DFT results

[PBEsol] CuBe4P3 [P-6m2], at 1 GPa: volume = 12.5 Å³ per atom